Simulation summary

crystal & space group & case & functional & remark & result \\
\hline
amorphous HfO2 with 6.7 OH per nm² & - & reaction [C6H5N]H* + Hf(NMe2)4 → [C6H5N]Hf(NMe2)3* + HNMe2 (Hf(NMe2)4 = tetrakis(dimethylamido)hafnium) at a full inhibitor layer of aniline (bound by aniline + OH* → C6H6N* + H2O; 4.2 per nm²), 1.19 nm² cell & HSE06-D3(BJ)//r²SCAN+rVV10 & not checked against measurements; one patch of a glass that a learned potential made & reaction energy (from the separated reactants to the separated products) 1.12 eV \\
dissociative (e,2e) reaction of gas-phase IrOF$_{2}$ leading to neutral IrOF and the F⁺ ion & - & - & PBE0-D3(BJ)//ωB97X-D3(BJ) & not checked against measurements & thermochemical threshold energy at 0 K 20.78 eV \\
*Ir(CH$_{2}$CHCH$_{2}$)$_{3}$ → *Ir(CH$_{2}$CHCH$_{2}$)$_{2}$(CH$_{2}$CHCH) + *H over Ir(111) & - & - & harmonic transition-state theory on rev-vdW-DF2 & this method missed its lab check on barriers; the barrier may be too low, as DFT didn't follow the whole path; no saddle, as the path falls straight to the products & log10 of the forward rate constant in s⁻¹ (200 °C) 9.6; log10 of the forward rate constant in s⁻¹ (300 °C) 10.0; log10 of the forward rate constant in s⁻¹ (400 °C) 10.3; log10 of the backward rate constant in s⁻¹ (300 °C, per site at unit coverages) -13.4; log10 of the reaction probability per collision from the gas (300 °C) 0.0 \\
D023 Al$_{3}$Zr & I4/mmm, no. 139 & (101) surface on top, current in-plane and orthogonal to [010], single-crystal, purely diffuse surfaces, Strukturbericht D0_23 & r²SCAN + a Boltzmann size-effect model & not checked against measurements; its bulk resistivity comes from a calculation that missed its lab check & thin-film resistivity at 295 K (5 nm thick) 45.8 μΩ cm; thin-film resistivity at 295 K (10 nm thick) 31.7 μΩ cm; thin-film resistivity at 295 K (20 nm thick) 23.9 μΩ cm \\
CdTe (cadmium telluride) & - & Zn replacing Cd (Zn$_{\mathrm{Cd}}$), neutral charge state & r²SCAN + T-matrix & not checked against measurements; a lower structure may have been missed; this charge state may not be the stable one & resonant phonon-scattering frequency 1.6 THz \\
unmodified ruthenium (0001) & - & ordered monolayer of the amine C4H11N (R-NH2 → RNH2*, R = butyl), coverage 4.54 molecules nm⁻², 2 per surface cell & rev-vdW-DF2 & this kind of calculation missed its lab check & monolayer thickness (from the uncoated surface's top atom to the molecules', not counting H) 7.0 Å \\
α-cristobalite SiO$_{2}$(101) carrying 4.9 Q3 silanols per nm², with 3.7 OH per nm² exchanged for Cl & - & lateral cell area of 1.63 nm² & RPBE//r²SCAN+rVV10 & - & shift of the vacuum level from the unmodified surface (against the potential deep in the slab) 0.51 eV \\
solid Zr2(C6H15NSi)2(NMe2)4 (C6H15NSi has SMILES CC(C)(C)[Si](C)(C)[N-2]) & - & molecular crystal, sp. gr. P21/c, Z(primitive) = 2 & rev-vdW-DF2 & - & density 1.328 g/cm³; lattice constant along the unique axis 13.539 Å; lowest optical phonon wavenumber at Γ 15 cm-1 \\
amorphous In$_{2}$O$_{3}$ & - & In atom (bonded to 6 O at 2.04 to 2.39 Å), undefected host, quenched structure no. 1 & HSE06 on r²SCAN geometries & such values missed their lab check, which had only other elements; a learned potential made the glass; the sign means little, as η is near 1 & quadrupole coupling C_Q of ¹¹⁵In 286 MHz \\
loss of F⁺ from gas-phase AuF$_{3}$⁺ leaving neutral AuF$_{2}$ & - & - & ωB97M-V//ωB97X-D3(BJ) & not checked against measurements & dissociation energy at 0 K 6.45 eV \\
ZrCo$_{3}$B$_{2}$ (zirconium cobalt boride) & R$\bar{3}$m, no. 166 & structure optimized with r2SCAN & PBEsol + Boltzmann transport with a constant mean free path & the same calculation in r2SCAN missed its lab check; so anisotropic that a polycrystal's value can lie far from the mean & ordinary weak-field Hall coefficient at 295 K (negative if electron-like) (field along a) 3.95 ×10⁻¹⁰ m³/C; ordinary weak-field Hall coefficient at 295 K (negative if electron-like) (field along c) -2.29 ×10⁻¹⁰ m³/C; ordinary weak-field Hall coefficient at 295 K (negative if electron-like) (averaged over directions) 1.87 ×10⁻¹⁰ m³/C \\
TiF4 + (CH3)2NNH2 → Ti(CH3N(CH3)NH)F3 + HF (protonolysis, gas phase) & - & - & r²SCAN-D4//ωB97X-D3(BJ) & the same calculation in ωB97M-V missed its lab check on transition metals' reaction enthalpies & reaction enthalpy at 298 K 40.2 kJ/mol \\
bare Co(0001) slab & - & reaction Ru(dmbd)(CO)3 → C9H9O3Ru* + H* (by C-H scission; Ru(dmbd)(CO)3 = tricarbonyl(2,3-dimethylbutadiene)ruthenium), lateral cell area: 0.84 nm² & RPBE//r²SCAN+rVV10 & r2SCAN+rVV10 missed its lab check on barriers; crowded by its periodic images & activation barrier (from the adsorbed state) 0.76 eV; transition-state energy (relative to the separated reactants) 0.84 eV \\
zinc-blende AlP & - & F replacing P (F$_{\mathrm{P}}$), charge state 0, off-center F resembling a vacancy-interstitial pair, defect density 1e20 cm⁻³ & PBEsol (partly with r²SCAN force constants) + T-matrix and Boltzmann transport & the same calculation in r2SCAN missed its lab check & mean phonon-defect scattering rate (1 THz) 0.48 ns⁻¹; mean phonon-defect scattering rate (1.5 THz) 3.7 ns⁻¹; mean phonon-defect scattering rate (2 THz) 30 ns⁻¹; mean phonon-defect scattering rate (3 THz) 96 ns⁻¹; mean phonon-defect scattering rate (4 THz) 92 ns⁻¹; mean phonon-defect scattering rate (6 THz) 170 ns⁻¹ \\
(In, Lu)-codoped w-AlN with In on 4.17% and Lu on 4.17% of cation sites & - & zero external stress, random alloy modelled by one Al$_{44}$In$_{2}$Lu$_{2}$N$_{48}$ SQS & DFT-LDA & the same calculation in r2SCAN+rVV10 missed its lab check & electromechanical coupling kt² 8.6 % \\
Si & - & As interstitial defect (As$_{\mathrm{i}}$), net charge +1 per defect, number density 1 x 10^20/cm^3, scattering by free charge carriers excluded & PBEsol (partly with r²SCAN force constants) + T-matrix and Boltzmann transport & the same calculation in r2SCAN missed its lab check on dopants that give free carriers; from a small supercell, whose images affect the defect strongly & lattice thermal conductivity at 300 K (with only the defect's force-constant change, as if it had no mass) 66.9 W/(m K) \\